Calculated properties

an O vacancy near the interface of amorphous Al2O3 on amorphous In3GaZn2O8, 0.4 Å into the amorphous Al2O3 from interface 2, at a site bonded to 2 Al + 2 Zn, Fermi level at the VBM of amorphous In3GaZn2O8, against O2 molecules / hybrid DFT (HSE06) (remark: one site in one model; a lower structure may be missing; not checked against measurements) / defect formation energy in charge state +2 -1.29 eV
interstitial O in amorphous Ga-Zn oxide (Ga:Zn = 5:1), at a site where it rests at charge 0 as a peroxide ion, with O bonded to Ga at 1.94 Å, Ga at 2.27 Å, and O bonded to Ga at 1.92 Å, Zn at 2.25 Å, Ga at 2.32 Å, Fermi level at the conduction band minimum, against ½O2 / HISS (remark: a learned potential made the glass; not checked against measurements, and a related check on crystals missed; a single hole may be bound too weakly; one site in one model) / formation energy in charge state -1 -1.01 eV
SiH3SiH2 adsorbed on Rh(111) already carrying 4.0 Cl adatoms per square nanometre, supercell area of 1.01 nm² / rev-vdW-DF2 (remark: this method missed its lab check on clean surfaces; a bond is so stretched that an adsorbate may be little more than its pieces; an adsorbed state may be short-lived) / energy of formation from SiH4(g) and H2(g) -3.43 eV
adsorbed Ni(CH2CHCH2) on Al/Ni-terminated NiAl(110) / optB88-vdW//rev-vdW-DF2 (remark: the same calculation in rev-vdW-DF2 missed its lab check) / formation energy, ΔE_form, using solid Ni, CH4 gas and H2 gas as references 2.93 eV
O(ads) on Ru(10-15) / RPBE//rev-vdW-DF2 (remark: the same calculation in rev-vdW-DF2 missed its lab check) / energy of formation from H2O(g) and H2(g) -0.46 eV
CH3CCHC bound to the Si-terminated (210) face of HfSi (unit cell with b < c < a) / optB88-vdW//rev-vdW-DF2 (remark: the same calculation in rev-vdW-DF2 missed its lab check) / energy of formation from CH4(g) and H2(g) 3.64 eV
(O2)_i in amorphous In–Ga–Zn–O (In:Ga:Zn = 4:1:1), next to a void, where at charge 0 it settles as triplet-state O2, both O atoms lacking metal bonds, Fermi level at the bottom of the conduction band, O2 gas as the reference state / HSE06 (relaxed in HSE06) (remark: a learned potential made the glass; not checked against measurements, and a related check on crystals missed; without dispersion; one site in one model) / formation energy in charge state 0 1.25 eV / formation energy in charge state -1 0.42 eV / formation energy in charge state -2 -0.36 eV
CH2 adsorbed on Mo(321) / optB88-vdW//rev-vdW-DF2 (remark: the same calculation in rev-vdW-DF2 missed its lab check) / energy of formation from CH4(g) and H2(g) 0.38 eV
self-trapped holes (a peroxide at charge +2) in amorphous In-Ga oxide (In:Ga = 1:1), on atoms within a few Å of an O site at the top of the valence band, originally bonded to In at 2.00 Å, In at 2.04 Å, Fermi level at the conduction band minimum, against the perfect film / hybrid DFT (HSE06) (remark: a learned potential made the glass; not checked against measurements, and a related check on crystals missed; a single hole may be bound too weakly; one site in one model) / formation energy in charge state +1 1.77 eV
F interstitial in amorphous In2O3, fluoride bridging three In atoms when the charge is -1, In–F bonds 2.17 Å, 2.26 Å and 2.55 Å long, E_F at the conduction band bottom, F chemical potential taken from ½F2 / DFT (r2SCAN) (remark: a learned potential made the glass; not checked against measurements; one site in one model) / formation energy in charge state -1 -2.81 eV
CH3CH2CHC on Ni(111) / RPBE//rev-vdW-DF2 (remark: the same calculation in rev-vdW-DF2 missed its lab check) / energy of formation from CH4(g) and H2(g) 4.29 eV
Hf(MeCp)(NH3) adsorbed on Hf/N-terminated HfN(100) / r2SCAN+rVV10//rev-vdW-DF2 (remark: the same calculation in rev-vdW-DF2 missed its lab check; the program warned about an electronic state) / ΔE_f [Hf(s), CH4(g), NH3(g), H2(g) reference] 5.39 eV
H interstitial in 2:2:1 (In:Ga:Zn) amorphous In-Ga-Zn oxide, mean over 4 sites with 1 In + 1 Ga around the site, Fermi level at the conduction band minimum, against ½H2 / hybrid DFT (HSE06) (remark: a learned potential made the glass; not checked against measurements) / ΔE_f for q = -1, considering only hydridic H for q = -1 1.48 eV
HCO adsorbate on the Si termination of hexagonal MoSi2(10-11) / optB88-vdW//rev-vdW-DF2 (remark: the same calculation in rev-vdW-DF2 missed its lab check) / formation energy w.r.t. CH4(g) + H2O(g) + H2(g) 0.86 eV
F_i in amorphous InGaZnO4 with a low mass density of 5.24 g/cm³, site of a twofold-coordinated fluoride anion at charge -1, F–Zn distances of 2.00 and 2.03 Å, Fermi energy at the conduction band edge, with respect to ½F2 / HSE06 (relaxed in HSE06) (remark: a learned potential made the glass; not checked against measurements; one site in one model) / formation energy in charge state -1 -3.43 eV
H interstitial in 2:1:2 (In:Ga:Zn) amorphous In-Ga-Zn oxide, averaged across sites, E_F at the CBM, relative to half the H2 energy / HISS (remark: a learned potential made the glass; not checked against measurements; some of its traps are shallow in r2SCAN, and may ionise in a larger cell) / formation energy in charge state -1 0.38 eV
interstitial H near the interface of amorphous HfO2 on amorphous InGaZn4O7, 0.7 Å into the amorphous HfO2 from interface 2, bonded to 1 O at charge +1, bonded to 1 In + 1 Zn at charge -1, Fermi level at the VBM of amorphous InGaZn4O7, against H2 molecules / hybrid DFT (HSE06) (remark: one site in one model; not checked against measurements) / defect formation energy in charge state +1 -3.65 eV
SiF3 on the Si-terminated (021) facet of TiSi2 in the C49 structure (axis convention a < c < b) / optB88-vdW//rev-vdW-DF2 (remark: the same calculation in rev-vdW-DF2 missed its lab check) / formation energy w.r.t. HF(g) + SiH4(g) + H2(g) -4.65 eV
CH3CHCH2N(CH3)CH3 on Al-terminated θ-CuAl2(001) / optB88-vdW//rev-vdW-DF2 (remark: the same calculation in rev-vdW-DF2 missed its lab check) / formation energy w.r.t. CH4(g) + NH3(g) + H2(g) 2.76 eV
an O vacancy near the interface of amorphous Al2O3 on amorphous InGaZn4O7, 1.0 Å into the amorphous InGaZn4O7 from interface 1, at a site bonded to 1 Al + 2 Ga + 1 Zn, Fermi level at the VBM of amorphous InGaZn4O7, against O2 molecules / hybrid DFT (HSE06) (remark: one site in one model; not converged with the cell's size; a lower structure may be missing; not checked against measurements) / defect formation energy in charge state +2 -0.83 eV
self-trapped holes (a peroxide at charge +2) in amorphous In-Zn oxide (In:Zn = 1:2), on atoms within a few Å of an O site at the top of the valence band, originally bonded to Zn at 1.91 Å, Zn at 2.00 Å, In at 2.11 Å, Zn at 2.40 Å, Fermi level at the conduction band minimum, against the perfect film / DFT (r2SCAN) (remark: a learned potential made the glass; not checked against measurements, and a related check on crystals missed; a single hole may be bound too weakly; one site in one model; the holes would rather be in the valence band) / formation energy in charge state +1 0.99 eV
O interstitial in amorphous Ga2O3, site relaxing to a peroxide at q = 0, d(O–Ga) = 1.97, 1.98 Å on the first O and 1.94, 1.95 Å on the second, E_F = E_CBM, μ_O = ½E(O2) / DFT (r2SCAN) (remark: a learned potential made the glass; not checked against measurements, and a related check on crystals missed; one site in one model) / formation energy in charge state 0 0.80 eV / formation energy in charge state -2 -2.01 eV
SiHBr2 bound to the Si-terminated (210) face of TiSi (unit cell with b < c < a) / optB88-vdW//rev-vdW-DF2 (remark: the same calculation in rev-vdW-DF2 missed its lab check) / formation energy w.r.t. HBr(g) + SiH4(g) + H2(g) -3.25 eV
AlH(CH3CH(CH3)O) on the Al-terminated Al3Ti(110) surface / RPBE//rev-vdW-DF2 (remark: the same calculation in rev-vdW-DF2 missed its lab check) / ΔE_f [Al(s), CH4(g), H2O(g), H2(g) reference] 1.26 eV